## gas-phase reaction TiCp2Et2 → TiCp2HEt + C2H4
CCSD(T)//PBE0-D3(BJ) results
remark: not checked against measurements
reaction enthalpy at 298 K: 92.6 kJ/mol